Simulation summary

With PET-OMAD-S (machine-learned potential), we obtain for MgPt3O6 (Cmmm) (remark: without LO-TO splitting) a highest zone-center phonon frequency of 726 cm⁻¹.

With DFT (PBEsol), we obtain for Cs2PuBrCl5 (#8) (remark: doubtful) a mean electron effective mass of 3.06 electron masses.

With Hartree-Fock, we obtain for Cu2ScAlSe4 (#121) (ε_biax = +0.5% in the (001) plane) an energy relative to the unstrained cell of 0.226 meV/atom and a mean in-plane stress, positive in tension of 0.358 GPa.

With DFT (r2SCAN), we obtain for Cs2KMoI6 (#225) a volume of 46.3 Å³ per atom.

With DFT (r2SCAN), we obtain for Li2InGaO4 (#82) (at 6 gigapascals) a volume of 11.1 Å³ per atom.

With mBEEF, we obtain for ZnSiN2 (zinc silicon nitride) (#122) (ε_biax = +1% in the (110) plane) an energy relative to the unstrained cell of 2.968 meV/atom and a mean in-plane stress, positive in tension of 4.579 GPa.

Calculations on Zn3HgW2O8 (P1) (+2.4% uniaxial strain along [001]) with DFT (PBEsol) (remark: without LO-TO splitting) yield a highest zone-center phonon frequency of 884 cm⁻¹.

With DFT (r2SCAN), we obtain for LuCoIrGe2 (#119) (under biaxial strain of +1.5% in the (001) plane, other dimensions fixed) a lowest optical phonon at the zone centre (negative if imaginary) of 84.14 cm⁻¹.

Calculations on Ga2AlP2As (#156) (ε_biax = +2.4% in the (0001) plane) with PET-MAD-S 1.6 (machine-learned potential) yield an energy relative to the unstrained cell of 12.41 meV/atom and a mean in-plane stress, positive in tension of 3.785 GPa.

Calculations on Sc3Zr3Ru3CuPt2 (Imm2) with rev-vdW-DF2 (remark: doubtful: it includes the strain energy of another functional's geometry) yield a formation energy of -0.73 eV per atom.

Calculations on VIr2Rh (P4/mmm) with PET-OMAD-S (machine-learned potential) yield a volume of 13.5 Å³ per atom.

Calculations on TiNiGe (Pnma) with PET-OMat-S+D3(BJ) (machine-learned potential) yield a volume of 13.5 Å³ per atom.